Simulation summary

Compound; Symmetry; Case; Method; ΔE vs. the undeformed cell [meV atom⁻¹]; Mean biaxial stress (tension positive) [GPa]
Pb₃HfNb₂O₉; Cmmm, orthorhombic; +1.2% (001) biaxial strain; SevenNet-0 (machine-learned potential); 3.890; 3.571